Formula  Space group  Case  Theory  Remark  Result
Rb2SeI4  I4/mmm  -  SevenNet-0 (machine-learned potential)  -  lowest ω_opt(Γ) (< 0 if imaginary) 20.18 cm-1
rutile RuO2  -  +1.5% uniaxial strain along [100], other dimensions held  HSE06  -  density of states N(E) averaged over approximately E_F ± 0.2 eV 0.185 states/eV per atom; strain energy per atom 2.572 meV/atom; uniaxial stress (+ tensile, − compressive) 5.367 GPa
ZnGa2O4 spinel  -  +3% uniaxial strain along [110], other dimensions held  PBEsol  -  lowest ω_opt(Γ) (< 0 if imaginary) 122.6 cm-1
VInF3  Pm-3m  -  PBEsol  -  arithmetic mean of the Voigt and Reuss shear moduli 12.84 GPa; Young's modulus E in the Hill approximation 36.62 GPa; largest single-site spin moment (m_max) 2.303 Bohr magnetons; Poisson's ratio (Voigt–Reuss–Hill average) 0.426
Ca2Sn2GeP  P4mm  -  PET-MAD-S 1.6 (machine-learned potential)  -  lowest ω_opt(Γ) (< 0 if imaginary) 40.70 cm-1
CaGa2Te4  Cccm  -  r2SCAN  -  density 5.125 g/cm3; average nearest-neighbour interatomic distance 2.739 Å; a-axis lattice constant 6.760 Å; b-axis length 11.48 Å; unit-cell parameter c 11.52 Å; mean nearest-neighbour (NN) distance of gallium for a coordination number of 4 2.643 Å
CoNiCu4  P2/m  -  HSE06  -  magnetic moment per atom 0.5 Bohr magnetons per atom
InAl3Sb4  P3m1  -  HISS  -  average volume per atom 30 A^3/atom
Ti2Mo2C3  I4/mmm  -  PET-OMat-S (machine-learned potential)  -  elastic stiffness c44 105.4 GPa; Poisson's ratio (Voigt–Reuss–Hill average) 0.266; speed of sound (longitudinal, polycrystalline) 7.790 km s⁻¹; transverse elastic wave velocity in the polycrystal 4.397 km s⁻¹; Debye temperature (elastic) 643.3 K
Zr8AgAuIn2  C2/m  +1% biaxial strain in the (001) plane  r2SCAN  without LO-TO splitting  highest phonon wavenumber at q = 0 (without LO–TO splitting) 212 cm-1
GaAl2P3  I-4m2  +1% biaxial strain in the (001) plane  PBEsol  -  lowest ω_opt(Γ) (< 0 if imaginary) 107.4 cm-1; direction-averaged lattice contribution to the thermal conductivity at room temperature 38.30 W/m-K; basal-plane (⊥ c) lattice thermal conductivity at room temperature 42.90 W/m-K; average lattice thermal conductivity of the isotopically pure crystal at room temperature 39.08 W/m-K
BaB2ZrO6  R-3  -  PBEsol  -  lowest ω_opt(Γ) (< 0 if imaginary) 72.10 cm-1; average high-frequency dielectric constant 3.544; long-wavelength index of refraction (isotropic average) 1.883; signed birefringence (n_ε − n_ω) -0.165